DFT results

| Compound | Space group | System | Theory | Remark | Result |
|---|---|---|---|---|---|
| interstitial Li atom in densified a-SiO2 | - | for q = 0, averaged over cells with only the lowest-energy site of each counted | r²SCAN | this method missed its lab check; the glass is a bond-switching model; charge or spin leaves the guest in some cells | distance from Li to its nearest neighbor 1.86 Å |
| InP | F-43m, cubic | Li interstitial at the In-core Lomer dislocation, Burgers vector 1/2⟨110⟩, line along ⟨110⟩, glide plane (001), core structure: 5/7 ring, one defect per 16.7 Å of line | r²SCAN | the crystal between the cell's cores is strongly sheared | dNN(Li), bulk, q = +1 2.54 Å; Lowdin charge of Li, bulk defect in charge state +1 0.75 e |
| additional lithium atom in the amorphous CaMgSi2O6 matrix | - | for q = +1, averaged over cells with only the lowest-energy site of each counted | r²SCAN | this method missed its lab check; a learned potential made the glass | distance from Li to its nearest neighbor 1.95 Å |